tetragonal CNTi2 (#141), vacancy-assisted diffusion of substitutional potassium on titanium sites, an ordered alloy
functional: PBEsol on r2SCAN geometries
remark: the same calculation in r2SCAN missed its lab check
activation energy for diffusion with a frozen-in vacancy concentration: 4.01 eV

defect complex of N_O and F near the interface of amorphous SiO2 on amorphous InGaZnO4, 6.5 Å into the amorphous InGaZnO4 from interface 1
functional: HISS
remark: one site in one model; a metastable level in HSE06; its depth differs with its charge; the same calculation in HSE06 missed its lab check
Fermi level above the amorphous InGaZnO4 VBM at which charge states -1 and -2 have equal formation energy: 2.25 eV

Cu diffusion in Ir (bulk)
functional: RPBE
remark: the same calculation in r2SCAN missed its lab check
migration energy of the Cu–vacancy pair on Ir sites: 2.24 eV

O vacancy in the vicinity of the a-SiO2/a-ZrO2 interface, 0.6 Å into the amorphous ZrO2 from interface 2, at a site bonded to 1 Si + 2 Zr, Fermi level at the VBM of amorphous ZrO2, against O2 molecules
functional: HISS
remark: one site in one model; includes a wider rearrangement of the stack; not checked against measurements
formation energy (q = 0): 6.55 eV
formation energy (q = -2): 17.67 eV

benzene adsorbed on Si(111), with one H on each top Si atom, coverage 0.87 per nm², intact
functional: r2SCAN+rVV10
shortest non-bonded adsorbate C to surface H distance: 2.75 Å

initially bare Mo(110), then modified (added Br: 1.2 per nm²), recoil ejection of Br from the surface, kick along the outward normal to the Br atom, which has 3 Br-Mo bonds to the surface and is outermost, 0.84 nm² cell at 0 K
functional: r2SCAN
remark: this method missed its lab check on differences between elements' cohesive energies
frozen-geometry removal energy E_rem of neutral Br: 4.12 eV

otherwise H-terminated diamond (110) surface, reaction C2H4(g) → C2H4* (addition to dangling bonds; one C atom bonds to each site) at two top atoms that face each other across a trough (bare C and bare C), 1.07 nm² cell
functional: transition-state theory on HSE06-D3(BJ)//r2SCAN+rVV10
remark: r2SCAN+rVV10 missed its lab check on barriers
log10 of the reaction rate per free site in s⁻¹ from the gas at 1 Torr and 700 °C: 0.6
log10 of the reaction rate per free site in s⁻¹ from the gas at 1 Torr and 900 °C: 1.0
log10 of the reaction rate per free site in s⁻¹ from the gas at 1 Torr and 1100 °C: 1.2

Ti(CH3CH(CH3)O)2 adsorbed on Si/Ti-terminated C54-TiSi2(131) (axes a < b < c)
functional: rev-vdW-DF2
closest Ti(ads)–Si(surf) contact: 2.52 Å
d_min(Ti_ads-Ti_surf): 2.87 Å
closest O(ads)–Ti(surf) contact: 2.02 Å
carbon–carbon bond length in the adsorbate: 1.52 Å
longest titanium-oxygen bond length in the adsorbate: 1.99 Å
C–O bond length in the adsorbate: 1.45 Å

B1-phase GaN with Sr occupying 4.17% and Sn occupying 4.17% of cation sites, stress-free, one quasi-random Ga44Sr2Sn2N48 cell
functional: HSE06 on r2SCAN+rVV10 geometries
remark: the same calculation in r2SCAN+rVV10 missed its lab check
ΔE vs. wurtzite (B4): 872.5 meV per formula unit

SiOₓ glass (x = 1.5, simulated as Si44O66), one HF molecule, at one cell's lowest site, centred 2.74 Å from the nearest atom of the undisturbed glass, closest contact H to O 1.75 Å
functional: PBE0-D3(BJ) on r2SCAN+rVV10 geometries
remark: not checked against measurements; the glass is a bond-switching model
ΔE_sol (free gas → dissolved state, negative if exothermic): -0.49 eV

gaseous In(OSiH3), name: (siloxo)indium
functional: binary-encounter-Bethe (BEB) theory on G0W0 levels//ωB97X-D3(BJ)
remark: not checked against measurements
total electron impact ionisation cross-section at 70 eV: 10.6 Å²
total electron impact ionisation cross-section at 100 eV: 10.3 Å²
total electron impact ionisation cross-section at 200 eV: 8.33 Å²
total electron impact ionisation cross-section at 500 eV: 5.04 Å²
total electron impact ionisation cross-section at 1000 eV: 3.10 Å²

hafnium substituting for aluminum near the interface of amorphous HfO2 on amorphous Al2O3, 2.1 Å into the amorphous Al2O3 from interface 1, at a site bonded to 5 O, Fermi level at the VBM of amorphous HfO2, against hcp Hf and fcc Al
functional: r2SCAN
remark: one site in one model; not checked against measurements
formation energy (q = +1): -3.66 eV

a Si vacancy with added H near the interface of SiO2 on Si(001) (model 2), 2.7 Å into the Si from interface 1
functional: TASK
remark: one site in one model; shallow levels aren't counted
stable charge state q for E_F = E_V (Si): 0.00 e
charge state of lowest formation energy at the Si conduction band minimum: -1 e

4H-SiC(000-1) terminated by one H per top-layer C atom, after adsorption of 24.4 O nm⁻², 0.98 nm² cell
functional: r2SCAN+rVV10
remark: a rebuilt layer, which a real surface needn't reach; from a provisional projection; on the hexagonally stacked one of this polytype's two terraces
initial mean ICOHP of the Si–C back bonds that survive modification, for surface Si that ends up lifted and bonded to 2 added O: -7.27 eV
mean ICOHP of unbroken Si–C backbonds after surface modification (lifted surface Si bound to 2 added O): -7.61 eV

hydrogenated amorphous carbon with 36 atomic percent hydrogen (simulated as C96H54), reaction C=C + HBr → C(Br)-CH of one molecule with one C=C bond, at one 1.32 Å bond picked as typical, with the attacked C bonded to 3 C, and the double bond's other C to 3 C at angles of 116° and 126° to the bond, with the molecule beside it, before it reacts
functional: r2SCAN+rVV10
remark: the glass is a bond-switching model
partial charge of the attacked carbon from Bader analysis: 0.07 e
Bader charge of the double bond's other C: -0.17 e
Bader charge on the Br atom of the molecule: -0.28 e
QTAIM charge of the transferred H atom: 0.22 e

amorphous indium-gallium oxide (1:2 In:Ga), O atom (bonded to 2 In and 1 Ga at 1.79 to 2.23 Å), defect-free, quenched sample 4
functional: LAK on r2SCAN geometries
remark: such values missed their lab check; a learned potential made the glass
C_Q (e²qQ/h) of ¹⁷O: 4.86 MHz

hydroxylated hexagonal La2O3(0001) (10.0 OH/nm²), O atom (bonded to C, and to La of the surface; accepting an H bond from O) of intact adsorbed acetylacetone (enol), coverage 0.83 per nm²
functional: r2SCAN on r2SCAN+rVV10 geometries
remark: one of several forms of this termination; the surface is metastable, as it has a lower form; at best metastable, as a reacted form is lower; a bond of the surface opens; a little less sure, as it converged slowly
Bader charge on O in the core-hole state, including the charge of the hole: -0.75 e
gain in QTAIM electron population of the adsorbate due to the core hole (exaggerates the charge transfer): 0.19

initially bare monoclinic WO3(001), after replacing 2.8 O per nm² by 2 Cl each, reaction O(surface) + Cl2(g) → 2 Cl(surface) + 1/2 O2(g), 1.08 nm² cell
functional: rev-vdW-DF2//r2SCAN+rVV10
remark: not checked against measurements
average reaction energy from zero to this coverage: 0.20 eV

alpha-quartz O2Si (#154), oxygen monovacancy paired with a zirconium atom occupying a silicon lattice site, in its lowest form at each charge
functional: HSE06
remark: the supercell may bias an open shell's anisotropy; not checked against measurements
strain derivative of the defect formation energy, dE_f/dε, for biaxial tension in the (001) plane, q = -1, E_F at the VBM: -74 meV/%
strain derivative of the defect formation energy for uniaxial stress along [100] (tensile strain positive), charge state -1, E_F at the VBM, minimum over defect orientations: -61 meV/%
maximum strain derivative of the defect formation energy over orientations, uniaxial tension along [100], charge state -1, Fermi level at the VBM: -13 meV/%

In2O3 (Ia-3) doped with silicon to 4.8×10²⁰ cm⁻³ (1.56% of the indium sites), periodic array of neutral dopants, site beside 6 O, at the undoped r2SCAN lattice, site symmetry -3, no spin-orbit coupling
functional: TASK on r2SCAN geometries
remark: the same calculation in HSE06 missed its lab check; another form is close in energy, and other methods may prefer it
E_F relative to the VB edge: 3.360 eV
increase in the optical gap ΔE_g,opt: 0.704 eV
electron conductivity effective mass: 0.346 m_e
unscreened free-carrier plasma energy: 1.38 eV

cubic TeZn (#216), tellurium monovacancy paired with a nitrogen atom occupying a tellurium lattice site, charge +1, Cs symmetry, local vibrational mode: the highest of 6 found about its light atoms, mainly a stretch of Zn-N
functional: r2SCAN
remark: the structure may be metastable in r2SCAN; further local modes may be missing
fraction of the mode's kinetic energy localized on the defect's N atom: 0.91
fractional contribution to the mode kinetic energy from a Zn neighbour 1.93 Å away from the N of the defect: 0.07
angle between ⟨100⟩ and the displacement of the defect N atom: 26 deg

the gas-phase protolysis Ga(C2H5)3 + CH3C(O)OH → Ga(CH3C(O)O)(C2H5)2 + C2H6
functional: PW6B95-D3(BJ)//ωB97X-D3(BJ)
remark: the same calculation in ωB97M-V missed its lab check on activation energies
enthalpy barrier at 298 K with respect to the free reactants on the singlet potential energy surface: -35.0 kJ/mol

gas-phase dissociation CoCp(CO)(NMe3) → CoCp(NMe3) + CO
functional: B2GP-PLYP-D3(BJ)//ωB97X-D3(BJ)
remark: not checked against measurements; a ground state's spin is unsure; spin-contaminated
bond dissociation energy (BDE) at 0 K: 0.56 eV

fluorinated rutile SnO2(110) (9.3 F/nm²), reaction Sn(CO)* + 4 F* → Sn vacancy + SnF4(CO)(g) at a top Sn atom (originally bonded to 5 O and 1 F), 1.29 nm² cell
functional: ωB97M-V//r2SCAN+rVV10
remark: not checked against measurements; a state may be metastable; sensitive to the slab's thickness
energy required for desorption of the etch product: 4.38 eV

TiN/o-Hf0.5Zr0.5O2/TiN stack in short circuit ((001)-oriented Pca2_1 film, Ti-terminated (111) electrodes), 8 cation planes thick, ordered alloy, rock-salt TiN strained to fit the film, abrupt single-domain model, polarization counted from cubic fluorite, with Zr in place of all the outermost cations at its top interface
functional: RPBE on r2SCAN+rVV10 geometries
remark: not checked against measurements; electrons in the film probably pin an interface's barrier; such voltages were far off in lab checks, mostly with the wrong sign
built-in potential at zero displacement field (top minus bottom electron barrier): 0.07 V

third transition state along the aqueous fluorine anion (F⁻) etching pathway of SiBN, modeled as Si-N bond cleavage in the SiF3-NHBH2 cluster, 3 further explicit waters, etchant at 1 mol/L, associative path; at this point: Si-N breaks and 3 H transfers
functional: B3LYP-D4/C-PCM
silicon–nitrogen separation along the bond to the leaving group: 1.921 Å
absolute value of the imaginary frequency: 547 1/cm

isolated neutral Os–Ir atom pair, lowest electronic state found, relative to the separate atoms
functional: scalar-relativistic ωB97M-V
remark: not checked against measurements
two-body interaction energy at 0.45 Å separation: 7682.0 eV
two-body interaction energy at 0.5 Å separation: 5380.1 eV
two-body interaction energy at 0.6 Å separation: 2729.2 eV
two-body interaction energy at 0.7 Å separation: 1496.6 eV
two-body interaction energy at 0.8 Å separation: 855.5 eV
two-body interaction energy at 0.9 Å separation: 501.8 eV

polar orthorhombic (Pca21) ZrO2 with Ce on 12.5% of the cation sites, clamped to the polar phase's (001) plane at +2% biaxial strain, in its own lowest orientation, one quasi-random Zr28Ce4O64 cell
functional: HSE06 on r2SCAN+rVV10 geometries
remark: not checked against measurements
ΔE vs. polar Pca21 film: -13.1 meV per formula unit

ferroelectric t-KNbO3(001) (P4mm) between (001)-oriented vanadium plates with no voltage across them, 16 cation planes thick, ending in NbO2 below and KO above, bcc V strained to fit the film, abrupt single-domain model, polarized away from the top interface, planes counted from the interface that the polarization points away from
functional: r2SCAN+rVV10
remark: not checked against measurements; the electrode is strained by up to 5.8%
DOS at the Fermi level in cation layer 13: 0.0018 per eV per cation
DOS at the Fermi level in cation layer 14: 0.089 per eV per cation
DOS at the Fermi level in cation layer 15: 0.0026 per eV per cation
DOS at the Fermi level in cation layer 16: 0.20 per eV per cation

gaseous FeOBr, name: bromooxoiron
functional: binary-encounter-Bethe (BEB) theory on Hartree-Fock orbitals with an ωB97M-V threshold
remark: not checked against measurements; its ionization threshold is unsure
total electron impact ionisation cross-section at 12 eV: 0.302 Å²

amorphous HfO2 loaded with 2.5 nm⁻² HF, starting from the bare surface, recoil ejection of OH from the surface, kick along the outward normal to the group OH as a whole, which has 3 O-Hf bonds to the surface and whose O lies 1.76 Å below the highest atom, 1.19 nm² cell at 0 K
functional: r2SCAN
remark: a learned potential made the glass
mean length of its O–Hf bonds with the surface prior to the kick: 2.37 Å
O-H interatomic distance within the group, before the kick: 0.97 Å
group Bader charge q_Bader before recoil: -0.71 e
net Bader charge of the kicked oxygen atom prior to recoil: -1.35 e
avg. Bader charge (bonded Hf neighbors, pre-kick): 2.65 e

alpha-Co, vacancy-assisted diffusion of substitutional palladium on cobalt sites, path: the lowest for long-range travel
functional: RPBE
activation energy for migration: 0.89 eV